Calculated properties

rock-salt CdS in Fm-3m, at 3 GPa
functional: PBE
H − HWZ: 41.56 meV per atom

SiGe in I-4m2, under an applied pressure of 2 GPa
functional: PET-OMat-S (machine-learned potential)
H − HWZ: 261.2 meV per atom

B1 AlSb, under an applied pressure of 0.5 GPa
functional: PET-OMat-S (machine-learned potential)
H − HWZ: 199.0 meV per atom